Computed values

When wurtzite BeO [P63mc, no. 186] (under an applied pressure of 3 GPa) is calculated with GW (G0W0 from PBE), the computed band gap is 10.5 eV. As measured, BeO (P63mc) at ambient pressure has a band gap of 10.6 eV.
We ran PW91 on Sc2InN3 [I4/mmm, no. 139] (uniaxial [001] strain of +2.4%, laterally clamped) and found that its computed band gap is 0.5 eV.